Compound	Symmetry	Method	Bulk modulus [GPa]
La2Pd2Ge (lanthanum palladium germanide)	Immm	MACE-MPA-0 (machine-learned potential)	69